First-principles data

IrTe$_{6}$Ti$_{3}$ (R$\bar{3}$)
functional: DFT-r2SCAN
remark: metallic, and in good metals electrons carry most of the heat
bulk over shear modulus: 1.37
longitudinal sound speed: 3.85 km/s
transverse sound speed: 2.34 km/s
mean sound speed: 2.58 km/s
Debye temperature: 265 K
minimum lattice thermal conductivity: 0.56 W/(m K)

MgAgIn (P-62m)
functional: DFT-r2SCAN
remark: metallic, and in good metals electrons carry most of the heat
bulk over shear modulus: 4.58
longitudinal sound speed: 3.42 km/s
transverse sound speed: 1.41 km/s
mean sound speed: 1.59 km/s
Debye temperature: 174 K
minimum lattice thermal conductivity: 0.47 W/(m K)